Ta3WCN2 (space group Imm2, orthorhombic) by r²SCAN → atomic volume 11.7 Å3/atom